First-principles data

We ran r2SCAN+D3(BJ) on a two-dimensional (2D) nanosheet of RhGaSe3 (rhodium gallium selenide) (P21/m, No. 11) (2-layer) and found that its electron affinity is 4.7 eV.